N12 gives Ir2Si (space group Pnma) an energy of formation of -0.61 eV per atom.
mBEEF predicts that rhombohedral Eu2Ir3Pt (space group #166) (remark: doubtful: it includes the strain energy of another functional's geometry) has an energy of formation of -0.63 eV per atom.
HSE06 gives monoclinic Au2Br4K5Rb (space group #5) an energy of formation of -1.34 eV per atom.
PBEsol predicts that triclinic GeLa4P2Se (space group #2) has an energy of formation of -1.50 eV per atom.
LDA gives orthorhombic Fe5MnNi4 (space group #47) (remark: doubtful: it includes the strain energy of another functional's geometry) an energy of formation of -0.01 eV per atom.
PET-OMat-S (machine-learned potential) predicts that hexagonal BiN2Sc4Sn (space group #187) has an energy of formation of -1.24 eV per atom.
HSE06 gives RuNbO4 (space group P-421m) (remark: doubtful: it includes the strain energy of another functional's geometry) an energy of formation of -1.96 eV per atom.
PBEsol gives TaVCu (space group Cmmm) an energy of formation of 0.05 eV per atom.
r2SCAN gives rhombohedral Co2NiRu (space group #160) (remark: doubtful) an energy of formation of 0.14 eV per atom.
PET-OMAD-S (machine-learned potential) gives BaMgAu2Zn2 (space group P-3m1) an energy of formation of -0.49 eV per atom.
HSE06 predicts that tetragonal Co2Ga3Mn (space group #123) (remark: doubtful: it includes the strain energy of another functional's geometry) has an energy of formation of -0.04 eV per atom.
r2SCAN+rVV10 gives hexagonal CoLaZn (space group #189) an energy of formation of -0.05 eV per atom.
HSE06 gives orthorhombic AgS2Sb (space group #62) an energy of formation of -0.24 eV per atom. Experiment gives AgS2Sb (phase not stated) a formation enthalpy of -103 kJ/mol, or -0.267 eV/atom (298 K, EMF).
PBEsol gives tetragonal AlRh5Ti4 (space group #123) an energy of formation of -0.83 eV per atom.
HSE06 predicts that a sheet of Ti2ZrMoSe8 (space group C2/m) (1 layer) (remark: doubtful: it includes the strain energy of another functional's geometry) has an energy of formation of -1.12 eV per atom.
HSE06 predicts that NbPd12Al3 (space group P4/mmm) (remark: doubtful: it includes the strain energy of another functional's geometry) has an energy of formation of -0.74 eV per atom.